Computed values

Formula	Symmetry	System	Functional	Density of states within about 0.4 eV of the Fermi level [states/eV per atom]
GaRh₂CaGe	I4mm	neutral Rh vacancy defect, 25-atom simulation cell	DFT-PBEsol	0.474